DFT results

At the PBEsol level, monoclinic Cu-Pd-Co-Pt compound CuPdCo₄Pt₂ [P2/m, monoclinic] shows an average nearest-neighbor distance at the 12-coordinate Cu site of 2.593 Å.